crystal & symmetry & system & theory & result \\
\hline
InAg3 & Pmmm & - & optB88-vdW & density of states within about 0.2 eV of the Fermi level 0.304 states/eV per atom; mean Fermi velocity 11.18 10⁵ m/s \\
Ti6AgSn2 & P-62m & - & optB88-vdW & density of states within about 0.2 eV of the Fermi level 1.093 states/eV per atom \\
TaGaAl2 & I4/mmm & - & DFT (PBEsol) & density of states within about 0.2 eV of the Fermi level 0.146 states/eV per atom; shear modulus (Hill average) 105.4 GPa; Young's modulus (Hill average) 253.6 GPa; elastic constant C11 259.9 GPa; elastic constant C12 119.3 GPa; elastic constant C13 57.11 GPa \\
HfTi3C4 & Cmmm & on the lattice of NbTi3C4 & LAK & density of states within about 0.2 eV of the Fermi level 0.119 states/eV per atom \\
W4Cu3 & P6/mmm & - & TASK & density of states within about 0.2 eV of the Fermi level 0.750 states/eV per atom \\
Ti3C & R-3c & - & r2SCAN meta-GGA & density of states within about 0.2 eV of the Fermi level 0.717 states/eV per atom \\
CuSi & Immm & at 7.5 GPa & HSE06 hybrid DFT & density of states within about 0.2 eV of the Fermi level 0.189 states/eV per atom \\
TiNiSi4 & P4/mmm & - & r2SCAN meta-GGA & density of states within about 0.2 eV of the Fermi level 0.353 states/eV per atom; Drude plasma energy (mean over directions) 3.938 eV; Drude plasma energy (in the basal plane) 3.847 eV; Drude plasma energy (along c) 4.114 eV; resistivity times mean free path, ρλ (mean over directions) 16.54 10⁻¹⁶ Ω m²; resistivity times mean free path, ρλ (in the basal plane) 18.08 10⁻¹⁶ Ω m² \\